monolayer h-BN on Ti3C2Cl2 was studied in r²SCAN+rVV10 with HSE06 band edges, where its n-type Schottky barrier equals 3.494 eV and its p-type Schottky barrier equals 2.126 eV.

Ir(111) on top of LaAlO$_{3}$(10$\bar{1}$0) (rhombohedral perovskite type) was studied in r²SCAN+rVV10 (remark: this method failed a lab check: a work of adhesion's change between two substrates), where its work of separation W$_{sep}$ equals 1.13 J m⁻², its interfacial work of adhesion (bounded above by 2γ of the metal) equals 1.13 J m⁻² and its contact angle (CA) equals 128 °.